MgCp2 adsorbed on bare AlN(10-10) (molecular adsorption, coverage 1.08 nm⁻²) was studied in r²SCAN+rVV10 (remark: partly dissociated, with a bond stretched by over 18%), where its shortest bond length between an Mg atom of the adsorbate and an Al atom of the surface equals 2.62 Å, its shortest bond length between an C atom of the adsorbate and an Al atom of the surface equals 2.35 Å, its shortest bond length between an Mg atom of the adsorbate and an N atom of the surface equals 2.12 Å, its maximum adsorption-induced Mg–C bond length change equals 1.593 Å, its largest change in d(C–C) from the free to the adsorbed molecule equals 0.031 Å and its maximum adsorption-induced C–H bond length change equals 0.028 Å.